When 2H-MoSe2:O (P63/mmc, [O] = 6.7×10²⁰ cm⁻³, 2.08% of Se sites) (ordered uncharged dopants in a bulk layered crystal, r2SCAN+rVV10-optimized lattice of the undoped material, spin-orbit effects ignored) is calculated with TASK on r2SCAN+rVV10 geometries (remark: not checked against measurements), the Ec(0.25 of K→H) − E_CBM in the undoped host is 0.033 eV, the shift on doping of the conduction valley located 0.25 of the way from K to H relative to the conduction band minimum is -0.085 eV, the depth of the valence valley at K below the valence band edge in the undoped host is 0.329 eV and the change upon doping in how far the K valence valley lies below the VBM is 0.065 eV.
We ran LAK on r2SCAN+rVV10 geometries on 2H-WS2 (P63/mmc) with Cl on 1% of the S sites (3.7×10²⁰ cm⁻³) (bulk layered crystal, periodic array of neutral dopants, at the undoped r2SCAN+rVV10 lattice, site symmetry m, no spin-orbit coupling) (remark: not checked against measurements; another form is close in energy, and other methods may prefer it) and found that its Ec(0.25 of K→H) − E_CBM in the undoped host is 0.163 eV and its shift on doping of the conduction valley located 0.25 of the way from K to H relative to the conduction band minimum is 0.025 eV.
We ran LAK on r2SCAN+rVV10 geometries on 2H-WS2:Fe (P63/mmc, [Fe] = 7.7×10²⁰ cm⁻³, 4.17% of W sites) (bulk layered compound, periodically repeated neutral dopant, undoped r2SCAN+rVV10 lattice parameters, site symmetry -6m2, scalar-relativistic) (remark: not checked against measurements; another form is close in energy, and other methods may prefer it) and found that its Ec(0.25 of K→H) − E_CBM in the undoped host is 0.164 eV.
We ran r2SCAN on r2SCAN+rVV10 geometries on 2H-WSe2:Re (P63/mmc, [Re] = 5.0×10²⁰ cm⁻³, 3.12% of W sites) (bulk layered material, dopants in the neutral charge state, periodically repeated, pristine-host r2SCAN+rVV10 cell, C2v (mm2) point symmetry at the dopant site, without SOC) (remark: not checked against measurements; another form is close in energy, and other methods may prefer it) and found that its Ec(0.25 of K→H) − E_CBM in the undoped host is 0.255 eV, its depth of the valence valley at K below the valence band edge in the undoped host is 0.225 eV and its change upon doping in how far the K valence valley lies below the VBM is -0.013 eV.